According to transition-state theory on RPBE with r2SCAN+rVV10's prefactor, a lone Ru adatom on the Sn-alloyed Ta(110) surface, with Sn in 25% of top-layer sites (remark: not checked against measurements; the added element's arrangement is assumed; the prefactor is assumed, and may be tenfold off) has an atomic exchange rate per path, adatom with surface atom, at 25 °C of 0.048 s⁻¹, an atomic exchange rate per path, adatom with surface atom, at 100 °C of 27 s⁻¹, an atomic exchange rate per path, adatom with surface atom, at 250 °C of 37000 s⁻¹ and an atomic exchange rate per path, adatom with surface atom, at 400 °C of 2e+06 s⁻¹.
According to ωB97M-V//PBE0-D3(BJ), gaseous RuI4 has an energy of the quintet relative to the singlet of 41.6 kJ/mol and a singlet → triplet spin-state energy ΔE of 31.2 kJ/mol.